DFT results

Calculations on Sr2TiNbO6 in I4/m with PBEsol yield a density of states within about 0.4 eV of the Fermi level of 0.208 states/eV per atom.
Calculations on a neutral Cu vacancy (site 2 of 3) in Cu5NiSn2 in Pmm2 (32-atom cell) with PBE yield a density of states within about 0.4 eV of the Fermi level of 0.391 states/eV per atom.